Calculated properties

compound  symmetry  theory  result
MgNbCo4Ga2  P4/mmm  DFT-r2SCAN  formation energy from the elements -0.2 eV/atom
TeAsBr  P3m1  PBEsol+D3(BJ)  bulk modulus B$_0$ 41 GPa
Mo$_2$WSe$_2$Te$_4$  P$\bar{6}$m2  PBE0  theoretical energy band gap 1.6 eV
Ag$_4$HgAs$_2$  R$\bar{3}$m  DFT-r2SCAN  volume 19 Å³ per atom
dihafnium selenide  P6$_3$/mmc  optB88-vdW  density of states within about 0.2 eV of the Fermi energy 0.380 states/eV per atom
BaNi2Si  R3m  r²SCAN+rVV10  volume 20 Å³ per atom
Ru$_8$Cr  I4/mmm  GAM  formation energy from the elements 0.1 eV/atom
ordered ZrSe$_{0.5}$Te$_{0.25}$S$_{1.25}$  Cm  r²SCAN+rVV10  bulk modulus B$_0$ 32 GPa